Simulation summary

Q: What does PBEsol ΔSCF on r2SCAN+rVV10 geometries give for a Ga atom (in CH4GaO; bonded to C and O, and to 2 O of the surface) of the adsorbed product of the step O-GaMe2* + H2O → O-GaMe(OH)* + CH4 (earlier: GaMe3 binds at O-H and loses Me as CH4) on OH-terminated amorphous InGaZnO<sub>4</sub> (6.9 OH nm⁻²) (0.86 nm⁻² coverage) (remark: not checked against measurements; one small patch, and a learned potential made the glass; the surface is metastable, as it has a lower form; the product may have lower forms)?
A: The ΔBE(Ga 2p3/2) relative to Ga bonded to 3 C in GaMe3(g) is -0.80 eV.